Relaxed structures from a DFT study of the gas-phase ligand exchange SiCl3CH2CH3 + Zn(C2H5)2 → SiCl2(CH2CH3)2 + Zn(C2H5)Cl

They can include metastable forms and fragments. Learned potentials proposed many of the starting structures.

The products' complex (6 C, 3 Cl, 15 H, 1 Si and 1 Zn atoms, singlet), relaxed in ωB97X-D3(BJ):
26
pbc="F F F"
C 0.65 1.457 2.197
H 1.013 2.186 1.457
H 0.707 1.929 3.19
H 1.346 0.604 2.19
C -0.78 1.008 1.876
H -1.15 0.3 2.639
H -1.476 1.866 1.888
Si -0.975 0.179 0.232
Cl 0.29 -1.463 0.201
Cl -0.886 -1.631 -3.286
Cl -0.262 1.459 -1.229
Zn 0.969 -0.838 -2.563
C 2.815 -0.234 -2.38
H 3.473 -0.982 -2.855
H 2.908 0.678 -2.996
C 3.284 0.051 -0.948
H 3.267 -0.855 -0.322
H 2.644 0.797 -0.448
H 4.316 0.443 -0.927
C -2.682 -0.36 -0.215
H -2.638 -0.762 -1.239
H -3.308 0.549 -0.257
C -3.265 -1.392 0.76
H -3.33 -0.997 1.787
H -2.647 -2.302 0.79
H -4.28 -1.69 0.457
